Q: What does HSE06 (partly with r2SCAN force constants) + T-matrix and Boltzmann transport give for a W interstitial defect in cubic carbon (C) (Fd-3m, No. 227) (neutral, 1e20 defects/cm³) (remark: the same calculation in r2SCAN missed its lab check; from a small supercell, whose images affect the defect strongly)?
A: The LTC at room temperature with a 20 nm boundary MFP is 58.0 W/m-K, the LTC at room temperature with a 100 nm boundary MFP is 141 W/m-K and the LTC at room temperature with a 1000 nm boundary MFP is 234 W/m-K.

Task: estimate the PBEsol (partly with r2SCAN force constants) + T-matrix and Boltzmann transport result for interstitial Ni in zinc-blende GaAs (F-43m) (neutral) (remark: the same calculation in r2SCAN missed its lab check; rough, as an atom is too loosely held to be harmonic).
Answer: phonon thermal conductivity at room temperature and a defect density of 1 × 10¹⁷ cm⁻³ 35.9 W/m-K, 300 K lattice thermal conductivity at a defect density of 1E18 cm-3 35.5 W/m-K, κ_L at room temperature with 1 × 10¹⁹ defects/cm³ 32.4 W/m-K, lattice contribution to the thermal conductivity at room temperature with 1 × 10²⁰ defects per cm³ 22.1 W/m-K and lattice thermal conductivity at room temperature for a defect concentration of 1 × 10²¹ cm⁻³ 10.8 W/m-K

Task: estimate the HSE06 (partly with r2SCAN force constants) + T-matrix and Boltzmann transport result for Bi on the Si site in zinc-blende GeSi (ordered model, charge +1, no free-carrier scattering, 1e20 defects/cm³) (remark: the same calculation in r2SCAN missed its lab check on dopants that give free carriers; from a small supercell, whose images affect the defect strongly; the real, disordered material conducts heat much less well).
Answer: LTC at room temperature with a 20 nm boundary MFP 8.24 W/m-K, LTC at room temperature with a 100 nm boundary MFP 16.7 W/m-K and LTC at room temperature with a 1000 nm boundary MFP 26.1 W/m-K

Task: estimate the HSE06 (partly with r2SCAN force constants) + T-matrix and Boltzmann transport result for Sn on the P site in zinc-blende indium phosphide (F-43m, No. 216) (charge -1, no free-carrier scattering, 1e20 defects/cm³) (remark: the same calculation in r2SCAN missed its lab check on dopants that give free carriers).
Answer: lattice thermal conductivity κ_L at room temperature in the mass-only approximation for defect scattering 37.7 W/m-K